First-principles data

HSE06 predicts that Rh2CuAl3 (No. 65) has a lowest optical phonon at the zone centre (negative if imaginary) of 75.51 cm⁻¹.
PBEsol predicts that BaCo2B2 (No. 139) has a lowest optical phonon at the zone centre (negative if imaginary) of 97.29 cm⁻¹, a resistivity from phonons at 300 K (in the basal plane) of 20.61 μΩ cm, a resistivity from phonons at 300 K (along c) of 33.32 μΩ cm, an electron-phonon coupling constant λ of 0.238 and an electrons' mean free path at 300 K of 9.513 nm.